Task: estimate the r2SCAN meta-GGA result for Heusler TiAlRu2.
Answer: DOS within ~0.2 eV of E_F 0.856 states/eV per atom and Fermi-surface average of v_F 3.412 10⁵ m/s

Q: What does DFT (PBE) give for Co2PtRuSi4 (#6)?
A: The DOS within ~0.2 eV of E_F is 0.387 states/eV per atom.